Q: What does r2SCAN give for O bound to the Si vacancy in TiSi2 (Cmcm) (lowest in energy of the symmetry-distinct Si sites) (remark: not checked against measurements)?
A: The log₁₀ cv for 50% O trapping at 100 °C (cv in vacancies per host atom) is -17.0, the log₁₀ cv for 50% O trapping at 400 °C (cv in vacancies per host atom) is -9.8 and the log₁₀ cv for 50% O trapping at 800 °C (cv in vacancies per host atom) is -6.4.

Task: estimate the r2SCAN + Boltzmann transport with a constant relaxation time result for Al2Pt3Sr (P6/mmm) (at the r2SCAN equilibrium geometry) (remark: this method missed its lab check on Hall coefficients for a constant mean free path; so anisotropic that a polycrystal's value can lie far from the mean).
Answer: ordinary low-field Hall coefficient RH for B ∥ a at 295 K (negative for electrons) 0.886 ×10⁻¹⁰ m³/C, low-field ordinary RH (295 K, H ∥ c) -3.46 ×10⁻¹⁰ m³/C and direction-averaged ordinary low-field Hall coefficient RH at 295 K (negative for electrons) -0.563 ×10⁻¹⁰ m³/C

Task: estimate the PBE0-D3(BJ)//ωB97X-D3(BJ) result for CoHF2 → CoF2 + H (gas phase) (remark: not checked against measurements).
Answer: bond dissociation energy at 0 K 1.17 eV

Q: What does LDA on r2SCAN+rVV10 geometries give for a shorted capacitor of polar (Pca21) Hf0.5Zr0.5O2 (001) between Mo(110) electrodes (8 cation planes thick, ordered alloy, at -2% biaxial strain, bcc Mo strained to fit the film, abrupt single-domain model, polarization counted from cubic fluorite) (remark: the same calculation in r2SCAN+rVV10 missed its lab check; includes any change in the interface's bonding)?
A: The n-type Schottky barrier for P away from the electrode relative to P toward it is -0.07 eV.

Q: What does DD-PBE0 on HSE06 geometries give for the Sb_Al defect in alpha-Al2O3 (R-3c) (charge -3, spin 1/2, about C1 symmetry, nucleus: Sb with 3 O at 2.12 to 2.34 Å, part of the defect and with the most spin) (remark: this charge is never the stable one)?
A: The electric quadrupole coupling eQV_zz/h of the antimony-121 nucleus is 1271 MHz and the spin density integrated over the atom's Voronoi cell is 0.417 electrons.

Task: estimate the PBE0-D3(BJ)/SMD//B3LYP-D4 with no outer waters result for the aqueous conversion of [Sr(C2H4O7P2)(H2O)5]²⁻ (distorted square antiprismatic, singlet, ligand bound by 1 alcohol OH and 2 phosphoryl O, protonated at coordinated alcohol O) to [Sr(C2H4O7P2)(H2O)3]²⁻ (octahedral, singlet, ligand bound by 3 phosphoryl O, protonated at alcohol O) (balanced by liquid water; ligand, in any protonation state: 1-hydroxyethane-1,1-diphosphonate) (remark: not checked against measurements).
Answer: standard ΔG at 25 °C 4.4 kJ/mol

Task: estimate the transition-state theory on r2SCAN-D4//PBE0-D3(BJ) result for the gas-phase reaction SiMe3(NHSiMe3) + H2O → SiMe2(NHSiMe3)(OH) + CH4 (remark: not checked against measurements; the barrier from the reactants' complex may be much higher).
Answer: log10(k′/s⁻¹), with k′ the pseudo-first-order rate constant at 100 Pa co-reactant and 200 °C -16.8, log10(k′/s⁻¹), with k′ the pseudo-first-order rate constant at 100 Pa co-reactant and 300 °C -13.6 and log10(k′/s⁻¹), with k′ the pseudo-first-order rate constant at 100 Pa co-reactant and 400 °C -11.4

Task: estimate the r2SCAN+rVV10 result for wurtzite-type GaN with indium substituted on 50% of the cation sites (cell and ions relaxed to zero stress, single Ga24In24N48 SQS cell) (remark: not checked against measurements).
Answer: ε⊥(0) relative to c at fixed strain 11.34 and static dielectric constant along c at fixed strain 12.58

Task: estimate the HSE06 result for the N_O-Vac_O associate in ZrHfO4 (Pc) (ordered phase of the alloy, minimum-energy defect configuration at each q) (remark: not checked against measurements).
Answer: ΔE_form at ε_vol = -1.5% (hydrostatic), q = -1, EF at VBM 10 meV, ΔE_form at ε_vol = +1.5% (hydrostatic), q = -1, EF at VBM -10 meV, change in defect formation energy at -2% biaxial strain in the (001) plane for charge state -1, with the Fermi level at the VBM 36 meV, change in defect formation energy at +2% biaxial strain in the (001) plane for charge state -1, with the Fermi level at the VBM -62 meV, ΔEf (q = -1, EF = E_VBM) at -1% strain under uniaxial stress along [100] -25 meV and ΔEf (q = -1, EF = E_VBM) at +1% strain under uniaxial stress along [100] 20 meV

Task: estimate the r2SCAN result for tetragonal (P42/nmc) HfO2 with Gd on 6.25% of the cation sites and compensating vacancies on 1.56% of the O sites (stress-free, one quasi-random Hf30Gd2O63 cell) (remark: the same calculation in r2SCAN+rVV10 missed its lab check; the tetragonal cell has distorted in this method).
Answer: total energy difference with respect to the polar Pca2_1 polymorph 36.5 meV per formula unit

Q: What does HSE06 on r2SCAN geometries give for an In atom (with a share of the trapped electrons; neighbours O at 2.03, 2.12 and 2.18 Å; nearest metal Ga at 2.83 Å; 3.03 Å from the defect) at interstitial H (charge -1; as a hydroxyl; nearest metals Ga at 2.6 Å, In at 2.9 Å, In at 3.0 Å, Ga at 3.8 Å and Zn at 3.8 Å) in low-density amorphous InGaZnO4 (4.75 g/cm³) (remark: such values missed their lab check, which had only other elements; a learned potential made the glass; metals trap two of the electrons, and in HSE06 such forms are almost never as stable as charge +1)?
A: The nuclear quadrupole interaction constant C_Q(¹¹⁵In) is -260 MHz and the electric field gradient asymmetry parameter is 0.83.

Task: estimate the DD-PBE0 result for a molecule of O2 occupying an interstice in an amorphous oxide of Ga and Zn in the atomic ratio 1:5 (at a site next to a void, relaxing in charge state 0 to triplet O2 with one O–Zn bond of 2.40 Å and the other O not bonded to any metal) (remark: a learned potential made the glass; not checked against measurements, and a related check on crystals missed; one site in one model).
Answer: effective electron–electron correlation energy U 0.40 eV

Task: estimate the HSE06-D3//r2SCAN+rVV10 result for EtOH adsorbed on a free monolayer of WSe2 (coverage 0.66 per nm², intact) (remark: not checked against measurements).
Answer: electronic adsorption energy ΔE_ads, exothermic negative -0.38 eV

Task: estimate the r2SCAN result for C15 Mo2Zr (Fd-3m) (at the r2SCAN equilibrium geometry).
Answer: ⟨vF⟩ 6.35 ×10⁵ m/s

Q: What does RPBE//rev-vdW-DF2 give for the (210) surface plane of CoSi2 (Fm-3m) (outer planes as cut: Si2/Co/Si2/Co at depths of 0.0/0.6/1.2/1.8 Å) (remark: not checked against measurements)?
A: The surface energy σ (at mid-range chemical potentials) is 1.6 J/m².

Q: What does harmonic transition-state theory on rev-vdW-DF2 give for the reaction Mo(NH)(PF3)3* → MoN(PF3)3* + H* on Mo/N-terminated β-Mo2N(001) (remark: this method missed its lab check on barriers; the program warned about an electronic state)?
A: The lg(k_rev/s⁻¹) at 300 °C, site-normalised, unit coverages is 5.6.

Task: estimate the rev-vdW-DF2 result for Co(0001) (FM state) with P on one Co site 1.9 Å deep.
Answer: signed vertical distance of P above the clean slab's top atoms -1.99 angstrom, shift of P from its lattice site 0.04 angstrom, closest phosphorus–cobalt contact distance 2.43 angstrom, Bader charge on P -0.42 e, change in the slab's magnetic moment -2.9 μB and maximum host-atom displacement Δr_max 0.02 angstrom

Task: estimate the scalar-relativistic r2SCAN result for an isolated neutral Sn–Re atom pair (pair potential normalized to the Coulomb repulsion of the bare nuclei, lowest electronic state obtained) (remark: not checked against measurements).
Answer: screening function Φ(R = 0.4 Å) 0.0610, screening function Φ(R = 0.45 Å) 0.0475, screening function Φ(R = 0.5 Å) 0.0376, screening function Φ(R = 0.6 Å) 0.0247, screening function Φ(R = 0.7 Å) 0.0165 and screening function Φ(R = 0.8 Å) 0.0111

Task: estimate the B2GP-PLYP-D3(BJ)//ωB97X-D3(BJ) result for gaseous Si(SiCl3)⁻ (triplet, anion of: (trichlorosilyl)silicon) (remark: the singlet is spin-contaminated, so the true gap is probably about twice this).
Answer: electronic energy of the singlet state with respect to the triplet state 0.23 eV

Q: What does r2SCAN-D4//ωB97X-D3(BJ) give for the gas-phase dissociative electron attachment e⁻ + Mo(NtBu)(NMe2) → Mo(NMe2)⁻ + NtBu (remark: not checked against measurements)?
A: The thermodynamic threshold (T = 0 K) is 4.22 eV.

Q: What does ωB97M-V without VV10//ωB97X-D3(BJ) give for gaseous Se(SiMe3)F (name: fluoro(trimethylsilyl)selenium) (remark: not checked against measurements)?
A: The average static electronic dipole polarizability is 13.8 Å^3.

Task: estimate the r2SCAN+rVV10 result for perovskite SrTiO3 with 1 Ga for Ti and 1 F for O in 8 formula units (lowest arrangement found, stress-free, space group Pm, pseudocubic axes a ≤ b ≤ c) (remark: this method missed its lab check; the cell is polar, so this may be a frozen ferroelectric's response; its symmetry isn't settled; omits the quantum motion that keeps real SrTiO3 non-polar).
Answer: soft-mode frequency along the a axis 87 cm⁻¹, frequency of the b-polarised soft phonon 85 cm⁻¹, polar soft-mode frequency ωSM along c 119 cm⁻¹, soft-mode fraction of the ionic dielectric tensor component ε_ion,aa 0.76, soft-mode fraction of the ionic dielectric constant along b 0.77 and ratio of the soft-mode dielectric strength to the ionic permittivity along c 0.59

Q: What does HSE06 on r2SCAN+rVV10 geometries give for an α-PbO2-type (TiO2)_16 cell with 2 × Ga_Ti and 1 × V_O (most stable of the configurations tested, unstressed) (remark: the same calculation in r2SCAN+rVV10 missed its lab check; these methods wrongly put other TiO2 phases below rutile; the α-PbO2-type cell's phonons weren't tested)?
A: The total energy with respect to the rutile phase is 27.7 meV per formula unit.

Task: estimate the transition-state theory on r2SCAN-D4//PBE0-D3(BJ) result for the gas-phase reaction Sn(tBu)(NMe2)3 + H2O → Sn(tBu)(NMe2)2(OH) + HNMe2 (remark: not checked against measurements; the reactants first form a complex; the barrier from the reactants' complex may be much higher).
Answer: log10(k′/s⁻¹), with k′ the pseudo-first-order rate constant at 100 Pa co-reactant and 200 °C 3.7, log10(k′/s⁻¹), with k′ the pseudo-first-order rate constant at 100 Pa co-reactant and 300 °C 3.5 and log10(k′/s⁻¹), with k′ the pseudo-first-order rate constant at 100 Pa co-reactant and 400 °C 3.3

Task: estimate the HISS result for an N dangling bond (backed by two Si) with S in place of the N near the interface of Si4O5N2 on Si(001) (4.5 Å into the amorphous Si4O5N2 from interface 2) (remark: one site in one model; not checked against measurements).
Answer: passivation reaction energy (negative if exothermic) exchanging atoms with orthorhombic S8 and N2 molecules (Fermi level at mid-gap of Si) -1.21 eV

Task: estimate the rev-vdW-DF2 result for CH2CH2CH2C/Ir(211).
Answer: Bader charge on the adsorbate (net) -0.38 e, adsorption-induced work function change at a coverage of one adsorbate per 1.09 nm² -0.73 eV and harmonic ν_max of the adsorbate 2968 cm⁻¹

Q: What does ωB97M-V//ωB97X-D3(BJ) give for the fragmentation of an isolated GaH(NH2) molecule into GaH⁻ and NH2 upon electron attachment (remark: not checked against measurements)?
A: The thermodynamic threshold (T = 0 K) is 2.06 eV.

Q: What does r2SCAN+rVV10//rev-vdW-DF2 give for the reaction RhCl(CO)2* + AlI3* → AlClI3* + Rh(CO)2* on Al/Rh-terminated RhAl(110) (remark: this method puts whole depositions too far uphill)?
A: The reaction energy for separately adsorbed reactants and products is -0.37 eV.

Task: estimate the r2SCAN+rVV10 result for Ti6 cluster on Ti(0001) (lowest-energy structure found, unreacted with the surface) (remark: this method missed its lab check; the slab's magnetism may be an artefact; a cluster changed between flat and heaped in this method).
Answer: energy per atom to break the cluster up completely into isolated adatoms on the surface 0.18 eV, binding energy of one atom to the rest of the adsorbed cluster, relative to an isolated adatom (positive if bound) 0.45 eV, formation energy per atom relative to the bulk metal 0.49 eV, binding energy per atom relative to free atoms (positive = bound) 4.38 eV, fragmentation energy into adsorbed clusters of 4 and 2 atoms 0.65 eV and fragmentation energy into adsorbed clusters of 3 and 3 atoms 0.58 eV

Q: What does RPBE give for a Σ19 symmetric tilt boundary with boundary plane (532) and tilt axis [-111] in CsCl-type IrAl (remark: not checked against measurements; may depend on the cell's size)?
A: The work of separation of the interface is 2.84 J/m².

Q: What does r2SCAN+rVV10 give for HCOOH adsorbed on the (0001) face of β-Si3N4 carrying 6.0 × 10¹⁴ cm⁻² OH and 6.0 × 10¹⁴ cm⁻² NH (adsorbed without dissociation, 0.67/nm²) (remark: not checked against measurements; the surface is metastable, as it has a lower form)?
A: The electronic adsorption energy ΔE_ads, exothermic negative is -0.73 eV.

Task: estimate the rev-vdW-DF2 result for decomposition of adsorbed CHCCHCCCHCO to adsorbed CHCCHCCCH and adsorbed CO on the Ru(10-11) surface (remark: not checked against measurements).
Answer: reaction energy for separately adsorbed reactants and products -0.37 eV